Calculated properties

According to PBEsol on HSE06 geometries, B on Si's site in 4H-SiC (P63mc) (4H polytype, charge 0, spin 1/2, on the hexagonal site of Si, about Cs symmetry, nucleus: C with 3 Si at 1.86 Å, with the most spin) has an isotropic ¹³C hyperfine coupling constant of 53.6 MHz, a ¹³C anisotropic hyperfine parameter b (A∥ = a + 2b) of 38.7 MHz and a site spin magnetisation (Voronoi-cell integration) of 0.430 electrons.